DFT results

Within PBE, KTbSe2 (#166) is found to have a density of 4.97 g/cm³ and an E_hull (compound itself excluded from the hull) of -168 meV atom⁻¹.
3R-AgScO2 was studied in PBE, where its density equals 5.44 g/cm³, its E_hull (compound itself excluded from the hull) equals -25 meV atom⁻¹ and its E_coh equals 5.50 eV per atom.